- low-density a-InGaZnO₄ (ρ = 5.53 g/cm³), Ga atom (bonded to 4 O; 2.08 Å from the defect) at an O vacancy (charge +2; the missing O was bonded to 1 In, 2 Ga and 1 Zn; nearest metals Ga at 2.1 Å, Ga at 2.2 Å, In at 2.5 Å, Zn at 2.8 Å and Ga at 3.7 Å): LAK on r²SCAN geometries (remark: such values missed their lab check; a learned potential made the glass) NQCC C_Q for Ga-71 24.7 MHz